[LDA] NbSi8Ti2Zr in Amm2 (remark: doubtful: it includes the strain energy of another functional's geometry): E_f = -0.65 eV per atom
[PBEsol] GeSe2, sheet, +3.2% biaxial strain in its plane: E_vac − E_CBM = 5.85 eV
[GW (G0W0@PBE)] rubidium tin triiodide (RbSnI3) in Pm-3m: computed band-gap energy = 0.84 eV
[LDA] Co2Fe3MnNi2 in Fmmm (remark: doubtful: it includes the strain energy of another functional's geometry): E_f = 0.18 eV per atom
[r2SCAN] LaO7ScSi2 in C2: me* = 2.15 m₀
[PBEsol] lonsdaleite-type elemental tin: bulk modulus B0 = 42 GPa [experimental value: Sn (I41/amd): bulk modulus = 55 GPa (298 K)]
[PBEsol] Ge3N8Si3 in Cc: me* = 0.38 m₀
[GW (G0W0@PBE)] Ge2Se3Sn2Te in Pm, applied [010]–[001] shear of +2.25% (remark: doubtful: the k-points may have missed a band edge, or a crossing of bands): computed minimum direct band gap = 0.967 eV
[PET-OMAD-S (machine-learned potential)] tungsten(IV) telluride (WTe2), 2D sheet, in-plane εxx = εyy = +3% (remark: without LO-TO splitting): highest Γ-point phonon frequency = 235 cm⁻¹
[r2SCAN] BaH2 in Pnma: bulk modulus B0 = 32 GPa
[MACE-MPA-0 (machine-learned potential)] GePdSi2Ti2 in P4mm, under 4 GPa pressure: cell volume per atom = 14.7 Å³/atom
[PBE] In4Ni in Ccce, (001) biaxial strain, ε∥ = +2%, ε⊥ = 0: mean distance to the closest neighbouring atom = 2.727 Å, minimum first-shell distance around In = 2.727 Å, distance from indium to the furthest atom in its first coordination sphere = 3.193 Å
[PBE] nickelous chloride (NiCl2), 2D sheet, in-plane εxx = εyy = -1.2%: maximum atom-resolved spin moment = 1.455 μB, E(ε) − E(0) = 2.207 meV/atom, mean normal membrane stress (tension positive) = -0.876 N/m
[PBEsol] GeSi5N8 in I-4, +4.5% biaxial strain in the (100) plane, other dimensions held: ε(0) = 10.4
[LDA] AlIn3N4 in P-43m, in the unit cell of Ga3AlN4: computed minimum direct band gap = 1.494 eV
[PBE] HfNbO8Zr2 in P-4m2, (001)-plane biaxial strain: +1.5%: cell volume per atom = 11.5 Å³/atom
[MACE-MPA-0 (machine-learned potential)] B2 PdAl in Pm-3m, -1% biaxial strain in the (110) plane: cell volume per atom = 14.2 Å³/atom
[PBEsol] trisilver arsenate (Ag3AsO4) in P-43n (remark: doubtful): DOS within ~0.4 eV of EF = 0.110 states/eV per atom
[WC] Ta5Pt3Si8 in Pm, +2.25% biaxial strain in the (001) plane: DOS within ~0.4 eV of EF = 0.440 states/eV per atom
[PBEsol] HfZr3Mo2N6 in P-3m1, -0.5% biaxial strain in the (11-20) plane: strain perpendicular to the (11-20) plane = 0.398 %
[PET-OMat-S (machine-learned potential)] NiZnAl2 in P21/m: cell volume per atom = 14.2 Å³/atom
[mBJ] Mg3SnZn2O6 in Cm: computed band-gap energy = 2.09 eV
[HSE06@PBE] LaLuAl2O6 in R32: computed minimum direct band gap = 7.054 eV
[HSE06] 2H-copper aluminum dioxide in P63/mmc: computed band-gap energy = 3.34 eV
[PBE+D3(BJ)] Re4S3Se3Te2 in Pm: avg. NN distance at the Re site (6 neighbors) = 2.538 Å
[SevenNet-l3i5 (machine-learned potential)] Al5CuSe8 in F-43m (remark: without LO-TO splitting): highest Γ-point phonon frequency = 364 cm⁻¹
[PBE] Co2FeNi in Pmm2: DOS within ~0.2 eV of EF = 0.846 states/eV per atom, mean Fermi velocity ⟨vF⟩ = 3.108 10⁵ m/s, spin polarization P close to the Fermi level = -62.55 %
[PBEsol] zinc-blende GeSi: Voigt–Reuss–Hill shear modulus = 55.37 GPa, VRH-averaged elastic modulus E = 135.3 GPa, energy per atom referenced to the P3m1 structure = -0.84 meV/atom, νH = 0.222, HV (empirical estimate) = 8.360 GPa
[PET-MAD-S 1.6 (machine-learned potential)] diantimony triselenide (Sb2Se3), 2D sheet: softest optical mode frequency at q = 0 (negative if unstable) = 48.01 cm⁻¹
[PBE] bismuth antimonide (BiSb) in R3m: cell volume per atom = 34.8 Å³/atom
[r2SCAN] F7GeTl3 in P4/mbm, (001)-plane biaxial strain: -0.8%: me* = 0.51 m₀
[PBE] Ga3InO6 in R3, [0001] axis strained by +2.4%, remaining dimensions unchanged: softest optical mode frequency at q = 0 (negative if unstable) = 122.7 cm⁻¹